First-principles data

compound & case & functional & remark & shortest bond from adsorbate Si to surface Cu [Å] \\
\hline
SiH$_4$ on the bare copper (100) surface & coverage 0.99 per nm², intact & RPBE & at best metastable, as a reacted form is lower in r2SCAN+rVV10 & 2.45 \\